Calculated properties

r²SCAN run on MgNbO3 [Cmcm] finished: formation energy = -2.78 eV per atom